## SiHF3 adsorbed on Ru(0001)
rev-vdW-DF2 results
remark: this method missed its lab check on binding energies
harmonic Gibbs free energy of adsorption at 10 Pa and 200 °C: 0.88 eV
harmonic Gibbs free energy of adsorption at 10 Pa and 300 °C: 1.09 eV
harmonic Gibbs free energy of adsorption at 10 Pa and 400 °C: 1.30 eV

## B2 NiAl [Pm-3m], Mo on Ni's site
r2SCAN results
remark: not checked against measurements
defect relaxation volume: 8.1 Å³
biaxial strain coefficient of the formation energy, (001) plane, tensile strain positive: -64 meV/%
∂E_form/∂ε for [100] uniaxial loading with free lateral relaxation, tensile strain positive: -20 meV/%

## amorphous SiO2 with 4.1 OH/nm², reaction [C4H12NSi]* + Ru(dmbd)(CO)3 → [C4H12NSi]Ru(dmbd)(CO)2* + CO (Ru(dmbd)(CO)3 = tricarbonyl(2,3-dimethylbutadiene)ruthenium) at a full inhibitor layer of bis(dimethylamino)dimethylsilane (bound by SiMe2(NMe2)2 + H* → SiC4H12N* + C2H7N; 2.1 per nm²), less one molecule per cell,, 1.45 nm² slab cell, gas phase at 10 Pa
transition-state theory on optB88-vdW//r2SCAN+rVV10 results
remark: not checked against measurements; a higher saddle may lie on the way; an unconfirmed saddle; one patch of a glass that a learned potential made; the reference layer relaxed to a lower form; the slab has a lower form; with estimated vibrations
log10 of the net rate per site in s⁻¹ at 150 °C, ignoring competing reactions: -17.0
log10 of the net rate per site in s⁻¹ at 250 °C, ignoring competing reactions: -14.4
log10 of the net rate per site in s⁻¹ at 350 °C, ignoring competing reactions: -12.7

## 3C-SiC [F-43m], N on C's site next to a vacancy of C, 3C polytype, charge 0, spin 1/2, about Cs symmetry, nucleus: N with 3 Si at 1.79 to 1.80 Å, part of the defect, 3.63 Å from the atom with the most spin
r2SCAN on HSE06 geometries results
remark: in a test radical the isotropic part was over 25% off the all-electron value
isotropic hyperfine parameter A_iso of ¹⁴N: -2.79 MHz
b(¹⁴N) in A∥ = a + 2b: -0.17 MHz

## the gas-phase reaction (CH3)2NNH2 → CH3NCH2 + NH3
PBE0-D3(BJ) results
remark: not checked against measurements
molar reaction enthalpy at 298 K: -30.5 kJ mol⁻¹
ΔrS(298 K, 1 bar): 152 J/(mol K)

## non-crystalline InGaZnO4, In atom (neighbours O at 2.08, 2.14, 2.21 and 2.30 Å; H at 1.73 Å; nearest metal Zn at 3.23 Å; 1.73 Å from the defect) at interstitial H (charge -1; as H on metal; nearest metals In at 1.7 Å, Ga at 1.9 Å, Ga at 2.9 Å, In at 3.4 Å and In at 3.5 Å)
r2SCAN results
remark: not checked against measurements; a learned potential made the glass; usually not the lowest form at this charge; without the cell's charged background, about 0.2 eV higher per unit of positive charge; with the core hole its sign may differ
initial-state In 1s core-level binding energy shift relative to the In average in the defect-free film: 0.37 eV
ΔEB(In 1s, initial state) with respect to the same site in the defect-free cell: -0.05 eV

## reaction Mo(N(CH3)2)3(NH)* → Mo(N(CH3)2)3* + NH* on Mo/N-terminated β-Mo2N(001)
RPBE//rev-vdW-DF2 results
activation energy from the adsorbed reactant: 0.96 eV

## dissociative electron attachment to gas-phase Al(SiH3)Cl producing AlCl⁻ and SiH3
CCSD(T)//ωB97X-D3(BJ) results
remark: not checked against measurements
thermochemical reaction threshold ΔE(0 K): 0.84 eV

## fcc Cu bicrystal with substitutional Pb at its Σ5 (310)[001] symmetric tilt boundary, one Pb atom per 0.20 nm² of GB area, tension normal to the GB at 0 K, lateral lattice parameters fixed, 40-site bicrystal, minimum width 3.6 Å, GB spacing 12 Å
RPBE results
remark: not checked against measurements
change in ideal tensile strength relative to the clean grain boundary: -29.7 %

## gaseous AuBr2, name: gold dibromide
ωB97M-V without VV10//ωB97X-D3(BJ) results
remark: not checked against measurements
mean static electronic polarizability ⟨α⟩: 21.7 Å³

## unimolecular decomposition TaS2⁻ → S + TaS⁻ in vacuum
ωB97M-V//ωB97X-D3(BJ) results
remark: not checked against measurements; spin-contaminated
energy of dissociation at 0 K: 6.40 eV

## Al(100) surface carrying 12.6 adsorbed hydrogen atoms per nm², with no termination before adsorption, removal of one surface atom as Al(g), in-plane supercell area: 1.27 nm2
RPBE//r2SCAN+rVV10 results
remark: not checked against measurements; an upper bound
energy required for removal at the least strongly held site found, any ligands being taken from the surface: 3.74 eV

## interstitial O2 in amorphous Ga-Zn-O (Ga:Zn = 1:1), site adjoining a void, optimized at q = 0 to O2 of spin multiplicity 3, one O with no M–O bond, the other with a 2.39 Å bond to Zn, εF at the CBM, chemical potential set by O2 gas
DD-PBE0 results
remark: a learned potential made the glass; not checked against measurements, and a related check on crystals missed; without dispersion; one site in one model
E_form, charge state 0: 0.68 eV
E_form, charge state -1: -1.05 eV
E_form, charge state -2: -2.09 eV

## bare W(110), MoOF4 adsorbed on a full inhibitor layer of acetic acid (bound by AcOH → C2H3O2* + ½ H2; 7.4 per nm²), 1.48 nm² cell
rev-vdW-DF2//r2SCAN+rVV10 results
remark: not checked against measurements; the adsorbed precursor is ionized, so this holds only at about one per cell
molecular E_ads, negative for exothermic adsorption: -1.23 eV

## polar orthorhombic (Pca21) HfO2 with In on 6.25% of the cation sites and Nb on 6.25% of the cation sites, 0 GPa, Hf28In2Nb2O64 quasirandom supercell, single configuration
r2SCAN+rVV10 results
average clamped static dielectric constant: 21.8
static dielectric constant for E ∥ a (long axis), clamped cell: 19.4
ε22^S (static): 23.7
εcc(0) at fixed strain, c being the polar axis: 22.3

## gas-phase reaction LaCp2Me → LaCp2 + Me
a collision-limit estimate on r2SCAN-D4//PBE0-D3(BJ) results
remark: not checked against measurements
upper-limit estimate of log10(k∞ / s⁻¹) at T = 200 °C: -10.1
upper-limit estimate of log10(k∞ / s⁻¹) at T = 300 °C: -5.5
upper-limit estimate of log10(k∞ / s⁻¹) at T = 400 °C: -2.2

## the gas-phase oxidative addition Ru(CO)4 + HCl → RuHCl(CO)4
ωB97M-V//ωB97X-D3(BJ) results
transmission coefficient κ (Eckart tunneling, highest TS, 100 °C): 1
transmission coefficient κ (Eckart tunneling, highest TS, 200 °C): 1
transmission coefficient κ (Eckart tunneling, highest TS, 300 °C): 1
transmission coefficient κ (Eckart tunneling, highest TS, 400 °C): 1

## single Rh adatom at an A-type step on Rh(111) with Mn in every other edge site
transition-state theory on r2SCAN+rVV10 with PBEsol's prefactor results
remark: this method missed its lab check on barriers; the adatom is metastable, as it's lower once it enters or rearranges the surface; the added element's arrangement is assumed; the prefactor is assumed, and may be tenfold off; only a scale, as the barrier is under 3 kT
frequency per pathway of exchange descent at the step edge at 100 °C: 1.2e+11 s⁻¹
frequency per pathway of exchange descent at the step edge at 250 °C: 2.7e+11 s⁻¹
frequency per pathway of exchange descent at the step edge at 400 °C: 4.2e+11 s⁻¹

## monoclinic HfO2 [P21/c], Mg on Hf's site, charge -1, spin 1/2, about C1 symmetry, nucleus: Hf with 7 O at 2.03 to 2.22 Å, 2.16 Å from the atom with the most spin
r2SCAN on HSE06 geometries results
remark: this charge is never the stable one; the isotropic part lacks core polarization
¹⁷⁷Hf isotropic hyperfine parameter a_iso: -19.3 MHz
¹⁷⁷Hf anisotropic hyperfine parameter b (A∥ = a + 2b): -0.79 MHz

## adlayer of HfCp on Hf/N-terminated HfN(100), periodic surface cell of 1.03 square nanometres
RPBE//rev-vdW-DF2 results
remark: not checked against measurements
ΔEf per adsorbate at 1.0 nm^-2 vs. Hf(s), CH4(g), H2(g), mean: 6.31 eV
ΔEf per adsorbate at 3.9 nm^-2 vs. Hf(s), CH4(g), H2(g), mean: 5.88 eV

## sinoite (N2OSi2), migration of the Sn interstitial, path: the lowest for long-range travel along one line, charge +2
HSE06 results
remark: not checked against measurements
minimum eigenvalue of ΔPij = Pij(saddle) − ⟨Pij(ground state)⟩, averaged over orientations, P being the elastic dipole tensor (positive for expansion): -5.1 eV
intermediate principal value of the saddle-point elastic dipole tensor relative to the orientation-averaged ground state (positive = expansive): -1.0 eV
max. principal value of the migration dipole tensor, transition state minus orientational average of the ground state (> 0 for expansion): 9.7 eV

## Fe in place of Ti paired with a vacancy of O at the head-to-tail 90° domain wall on (101) in tetragonal PbTiO3, charge +1, defect at (0.5, 0.5, 0.5) and (0.5, 0, 0.5) of the non-polar parent's cell, one defect per 89 Å² of wall
HSE06 on r2SCAN+rVV10 geometries results
remark: not checked against measurements; the periodic cell distorts the wall's potential step; uncorrected for its images' field, which can attract the wall
defect-to-DW binding energy (positive means attraction): 0.383 eV
absolute energy difference between the two domains: 0.020 eV

## loss of one O atom from adsorbed CH3C(O)CHC(CH2)O to the Al/Ir-terminated IrAl(110) surface, leaving CH3C(O)CHCCH2* and O*
rev-vdW-DF2 results
d(C–O) at the transition state for the bond being cleaved: 1.79 Å
magnitude of the TS imaginary frequency with the slab atoms held fixed: 387 1/cm
transition-state net Bader charge of the adsorbate: -2.10 e
ZPE correction to the forward barrier: -0.09 eV

## wurtzite Al0.83Sc0.17N alloyed with Gd at 4.17% of the cation sites, fully relaxed, one Al38Sc8Gd2N48 SQS, uniform switching through the layered hexagonal (P6_3/mmc) structure
r2SCAN+rVV10 results
c-axis spontaneous polarization, half the polarization change on switching: 120.8 μC/cm²
average anion displacement during polarization switching, measured against the cations: 1.138 Å
effective charge of an anion over its travel: -2.98 e